First-principles data

Q: What does r²SCAN give for SrAuGa2Al (Imm2)?
A: The wavelength (dip in reflectance) is 440 nm and the reflectance (dip in reflectance) is 52 %.

Q: What does r2SCAN+U give for NiCr3(OH)6Cl2 (R-3m)?
A: The formation energy is -1.40 eV/atom.

Task: estimate the HSE06 result for Cs2ZnGe2O6 (C2221).
Answer: calculated band gap 4.91 eV

Task: estimate the r²SCAN result for Sr2Pt4Si3Sb (P-4m2).
Answer: resistivity times mean free path along worst axis 67.2 ×10⁻¹⁶ Ω m²

Q: What does r2SCAN+rVV10 give for InGe6Te8 (R-3)?
A: The elastic constant (C15) is 1.5 GPa.

Q: What does r2SCAN+rVV10 give for Rb2Ni3Se4 (Fmmm)?
A: The electron density of states mass is 2.0 m_e, the effective density of conduction states at 300 K is 6.9e+19 per cm³, the distance to the next conduction band is 0.45 eV, the hole mass is 1.5 m_e, the hole density of states mass is 3.6 m_e and the effective density of valence states at 300 K is 1.7e+20 per cm³.

Task: estimate the r²SCAN result for V12MoSn3 (Pmmm).
Answer: formation energy -0.09 eV/atom

Q: What does r²SCAN give for La4RuPt2 (Pbam)?
A: The absorption of a small sphere in water (400 to 700 nm) is 16 μm²/μm³ and the absorption of a small sphere in water (700 to 1350 nm) is 6.5 μm²/μm³.

Q: What does r²SCAN give for Sc2Ni2Ga (Immm)?
A: The electrons per atom (filled shells, Ga 4p) is 2.8 and the band centre from the Fermi level (filled shells, Ga 4p) is -2.90 eV.

Q: What does r²SCAN give for BaCuN (C2/c)?
A: The reflectance (450 nm) is 24 %, the reflectance (550 nm) is 29 %, the reflectance (633 nm) is 30 % and the reflectance (650 nm) is 30 %.

Q: What does HSE06 give for PuPdPb (P63/mmc)?
A: The calculated band gap is 0.00 eV.

Q: What does r2SCAN+U give for Bi7Fe3Ti3O21 (Cm)?
A: The electrons per atom (filled shells, Ti 3d) is 1.9, the band centre from the valence band top (filled shells, Ti 3d) is -3.55 eV, the electrons per atom (filled shells, O 2p) is 5.0 and the band centre from the valence band top (filled shells, O 2p) is -2.87 eV.

Task: estimate the r²SCAN result for CoAl4 (Cmmm).
Answer: resistivity times mean free path along worst axis 26.3 ×10⁻¹⁶ Ω m²

Task: estimate the r²SCAN result for NiGaSi (F-43m).
Answer: nearest neighbours (Ni–Ga) 2.38 Å and nearest neighbours (Ni–Si) 2.38 Å

Task: estimate the r2SCAN+rVV10 result for CsRbSe5 (Cm).
Answer: elastic constant (C46) -4.7 GPa

Task: estimate the r²SCAN result for 119Sn Mössbauer spectroscopy of Rh2PdSn4 (C2/m).
Answer: mean isomer shift against CaSnO3 or SnO2 1.99 mm/s